Crystal, Space group, System, Method, Remark, Result
amorphous MoO3 with 4.1 OH per nm² (a model of molybdenum's native oxide), -, "reaction O-H* + MoO2Cl2 → O-MoO2Cl* + HCl at a full inhibitor layer of aniline (bound by aniline + OH* → C6H6N* + H2O; 2.7 per nm²), less one molecule per cell,, 1.46 nm² cell", rev-vdW-DF2//r2SCAN+rVV10, not checked against measurements; a structure isn't fully relaxed; one patch of a glass that a learned potential made, "reaction energy to the adsorbed products, relative to the separated reactants -0.49 eV"
2×1 reconstruction of the Si0.5Ge0.5 (100) surface terminated with one hydrogen per dimerized atom, -, "reaction Ge-H* + AsH3 → Ge-AsH2* + H2, surface cell area 1.22 nm²", ωB97M-V//r2SCAN+rVV10, not checked against measurements; one random arrangement of the alloy, "reaction energy to the adsorbed products, relative to the separated reactants -0.49 eV; reaction energy from the separated reactants to the separated products -0.44 eV; desorption energy of the gaseous by-product 0.05 eV"
the reaction Mo(CH2CHCH2)Cp(CO)2* → Mo(CH2CHCH)Cp(CO)2* + H* on Mo(110) precovered with 2.9 CH2CHCH2 per nm², -, 1.75 nm² cell, RPBE//rev-vdW-DF2, "the layer rearranges into a higher form than its reference, and a lower one may exist; the search may have missed a lower arrangement of the layer; only an estimate, as no saddle converged", "transition-state energy relative to the gas-phase reactant 1.32 eV; ΔΔE_TS (covered − clean, each vs. gas phase) 2.79 eV"
IrO2, P42/mnm, "Cu migration by the vacancy mechanism, on Ir's site, paired with a vacancy of Ir", r²SCAN, a structure wasn't relaxed in its final electronic state, Bader atomic charge of copper in the transition-state configuration 1.24 e; μ(Cu) at the transition state 0.65 Bohr magnetons; V_rel (saddle point) 0.4 Å³; nearest copper-oxygen distance at the transition state 1.94 Å